DFT results

Formula	Symmetry	System	Functional	Result
Au2Cu8Si	-	(100) film, about 13 Å thick (on the ordered crystal's own axes)	r2SCAN	electronic density of states near the Fermi level (within about 0.2 eV) 0.266 states/eV per atom
TaNb6	I4/mmm, #139	(1 0 0) surface, 8.2 Å film	HISS	electronic density of states near the Fermi level (within about 0.2 eV) 0.646 states/eV per atom
HfZr2	Cmcm, #63	(0 0 1) surface, 7.6 Å film	r2SCAN	electronic density of states near the Fermi level (within about 0.2 eV) 1.661 states/eV per atom
YHf4Co5	P4/mmm, #123	-	r2SCAN	electronic density of states near the Fermi level (within about 0.2 eV) 0.385 states/eV per atom; near-EF spin polarization 64.03 %; largest local magnetic moment (spin contribution) 1.421 μB